DFT results

r2SCAN + defect scattering theory predicts that RhSi (space group P213, #198) (remark: not checked against measurements; only the initial slope, as a whole at.% may add far less; may not be converged with the cell's size) has a ρ_0 per at.% excess Rh (dilute limit, Si vacancies) of 1140 uOhm cm.